Calculated properties

formula & system & theory & remark & result \\
\hline
isolated neutral N–As atom pair & b = 0 trajectory on the lowest electronic state found, as a function of relative translational energy & scalar-relativistic r²SCAN & not checked against measurements & distance of closest approach r$_0$ at E = 1000 eV 0.3884 Å; distance of closest approach r$_0$ at E = 3000 eV 0.2432 Å \\
isolated neutral F–I atom pair & b = 0 trajectory on the lowest electronic state found, as a function of relative translational energy & scalar-relativistic Hartree-Fock & not checked against measurements & distance of closest approach r$_0$ at E = 1000 eV 0.490 Å; distance of closest approach r$_0$ at E = 3000 eV 0.322 Å \\
isolated neutral Al–Ge atom pair & b = 0 trajectory on the lowest electronic state found, as a function of relative translational energy & scalar-relativistic ωB97M-V & not checked against measurements & distance of closest approach r$_0$ at E = 1 eV 1.814 Å; distance of closest approach r$_0$ at E = 3 eV 1.695 Å; distance of closest approach r$_0$ at E = 10 eV 1.470 Å; distance of closest approach r$_0$ at E = 30 eV 1.200 Å; distance of closest approach r$_0$ at E = 100 eV 0.905 Å; distance of closest approach r$_0$ at E = 300 eV 0.688 Å \\
an isolated pair of neutral Li and Cl atoms & lowest electronic state found, head-on collision, by centre-of-mass energy & scalar-relativistic CCSD(T) & not checked against measurements & distance of closest approach r$_0$ at E = 1000 eV 0.2299 Å \\
isolated neutral Sc–I atom pair & b = 0 trajectory on the lowest electronic state found, as a function of relative translational energy & scalar-relativistic Hartree-Fock & not checked against measurements & distance of closest approach r$_0$ at E = 1000 eV 0.612 Å; distance of closest approach r$_0$ at E = 3000 eV 0.423 Å \\
isolated neutral He–O atom pair & b = 0 trajectory on the lowest electronic state found, as a function of relative translational energy & scalar-relativistic MP2 & not checked against measurements & distance of closest approach r$_0$ at E = 1 eV 1.530 Å; distance of closest approach r$_0$ at E = 3 eV 0.987 Å; distance of closest approach r$_0$ at E = 10 eV 0.679 Å; distance of closest approach r$_0$ at E = 30 eV 0.525 Å; distance of closest approach r$_0$ at E = 100 eV 0.3701 Å; distance of closest approach r$_0$ at E = 300 eV 0.2402 Å \\
an isolated pair of neutral Li and Ta atoms & lowest electronic state found, head-on collision, by centre-of-mass energy & scalar-relativistic ωB97M-V & not checked against measurements; lacks spin-orbit coupling, which matters here & distance of closest approach r$_0$ at E = 1 eV 1.830 Å; distance of closest approach r$_0$ at E = 3 eV 1.592 Å; distance of closest approach r$_0$ at E = 10 eV 1.248 Å; distance of closest approach r$_0$ at E = 30 eV 1.000 Å; distance of closest approach r$_0$ at E = 100 eV 0.741 Å \\
isolated neutral W–Tl atom pair & b = 0 trajectory on the lowest electronic state found, as a function of relative translational energy & scalar-relativistic r²SCAN & not checked against measurements; lacks spin-orbit coupling, which matters here & distance of closest approach r$_0$ at E = 1 eV 2.204 Å; distance of closest approach r$_0$ at E = 3 eV 2.068 Å; distance of closest approach r$_0$ at E = 10 eV 1.835 Å; distance of closest approach r$_0$ at E = 30 eV 1.578 Å; distance of closest approach r$_0$ at E = 100 eV 1.283 Å \\